Calculated properties

interstitial O near the interface of amorphous Al2O3 on amorphous SiO2, 4.7 Å into the amorphous Al2O3 from interface 1, bonded to 2 Al + 1 O at charge +1, bonded to 3 Al at charge -2
functional: HSE06
remark: one site in one model; includes a wider rearrangement of the stack; the defect moves or rebonds away from this site; not converged with the cell's size; its depth differs with its charge; this method missed its lab check
transition level above valence band of amorphous Al2O3 (0/-2): 1.89 eV
transition level below conduction band of amorphous Al2O3 (0/-2): 3.55 eV
transition level above valence band of amorphous SiO2 (0/-2): 2.40 eV
transition level below conduction band of amorphous SiO2 (0/-2): 5.07 eV